Calculated properties

Q: What does DFT (r2SCAN) give for W5Mo11 [Pm]?
A: The states at the Fermi level is 0.52 per eV per atom.

Q: What does DFT (r2SCAN) give for Sc₂HfCo [Pnma]?
A: The states at the Fermi level is 0.97 per eV per atom.